When B at the Σ13 (431)[-111] symmetric tilt grain boundary in bcc W (one solute atom per 1.02 nm²) is calculated with r²SCAN (remark: not checked against measurements), the E_seg^FS (interstitial site in bulk W → most stable site on either fracture surface, negative = bound) is -2.74 eV.